Simulation summary

BaPo2Ra (R-3m); r2SCAN, quasi-harmonic to first order; mean linear thermal expansion at 300 K by r2SCAN 15.2 10⁻⁶/K; mean linear thermal expansion from 300 to 1000 K by r2SCAN 15.4 10⁻⁶/K; mean Grüneisen parameter at 300 K by r2SCAN 1.43; thermal pressure coefficient at 300 K by r2SCAN 1.21 MPa/K
wolframite InTaO4 (P2/c); r2SCAN, quasi-harmonic to first order; mean linear thermal expansion at 300 K by r2SCAN 4.0 10⁻⁶/K; mean linear thermal expansion from 300 to 1000 K by r2SCAN 5.2 10⁻⁶/K; mean Grüneisen parameter at 300 K by r2SCAN 0.87; thermal pressure coefficient at 300 K by r2SCAN 2.24 MPa/K